First-principles data

r²SCAN with HSE06 band edges run on zinc-blende BP [F-43m], Si_P finished: transition level ε(0/-) measured from the VBM = 0.21 eV, transition level ε(0/-) measured down from the CBM = 1.76 eV
r²SCAN with HSE06 band edges run on BiSb3O9 [P21/m], Ni_Sb, 4f site at (0.47, 0.01, 0.7) finished: transition level ε(2-/3-) measured from the VBM = 2.53 eV, transition level ε(2-/3-) measured down from the CBM = 1.15 eV
DFT-HSE06 run on Li2GeO3 [Cmc21], F_O, crystallographic site 8b, atomic coordinates (0.15, 0.18, 0.4) finished: transition level ε(+/-) measured from the VBM = 4.13 eV, transition level ε(+/-) measured down from the CBM = 1.54 eV
DD-RSH-CAM run on Ti2In2O7 [C2/m], V_O, Wyckoff site 2c, atomic coordinates 0, 0, 0.5 (remark: further charges may be stable) finished: transition level ε(2+/0) measured from the VBM = 4.85 eV, transition level ε(2+/0) measured down from the CBM = 1.30 eV
DFT-r2SCAN run on InGaZnO4 [P2/m], F on O's site next to W on In's site, an ordered alloy (remark: at or just beyond a band edge in HSE06) finished: transition level ε(2+/+) measured from the VBM = 2.29 eV
r²SCAN with HSE06 band edges run on CuScHfS4 [Imma], Cu vacancy finished: transition level ε(0/-) measured from the VBM = 0.01 eV, transition level ε(0/-) measured down from the CBM = 0.89 eV
DFT-HSE06 run on CdAg2GeTeSe3 [Cm], Sb_Ge finished: transition level ε(+/0) measured from the VBM = 0.67 eV, transition level ε(+/0) measured down from the CBM = 0.03 eV
DFT-HSE06 run on 2H delafossite CuAlO2, Sm on Cu's site (remark: further charges may be stable; 4f levels left out) finished: transition level ε(2+/+) measured from the VBM = 2.26 eV, transition level ε(2+/+) measured down from the CBM = 1.23 eV, transition level ε(+/0) measured from the VBM = 2.90 eV, transition level ε(+/0) measured down from the CBM = 0.59 eV
r²SCAN with HSE06 band edges run on KNa2O2H [I4mm], V_Na (remark: further charges may be stable) finished: transition level ε(0/-) measured from the VBM = 1.46 eV, transition level ε(0/-) measured down from the CBM = 2.39 eV
DFT-HSE06 run on Ga2Na2GeO6 [C2/m], V_Ge finished: transition level ε(+/0) measured from the VBM = 1.30 eV, transition level ε(+/0) measured down from the CBM = 3.85 eV, transition level ε(0/3-) measured from the VBM = 2.58 eV, transition level ε(0/3-) measured down from the CBM = 2.57 eV, transition level ε(3-/4-) measured from the VBM = 3.29 eV, transition level ε(3-/4-) measured down from the CBM = 1.86 eV
r²SCAN with HSE06 band edges run on In3AlN4 [Cm], interstitial In (remark: further charges may be stable) finished: transition level ε(3+/2+) measured from the VBM = 1.30 eV, transition level ε(3+/2+) measured down from the CBM = 0.11 eV, transition level ε(2+/+) measured from the VBM = 1.36 eV, transition level ε(2+/+) measured down from the CBM = 0.05 eV, transition level ε(+/0) measured from the VBM = 1.40 eV, transition level ε(+/0) measured down from the CBM = 0.01 eV
r²SCAN+rVV10 with HSE06 band edges run on AgYBaTe3 [Cmcm], Sr_Ag finished: transition level ε(+/0) measured from the VBM = 1.33 eV, transition level ε(+/0) measured down from the CBM = 0.03 eV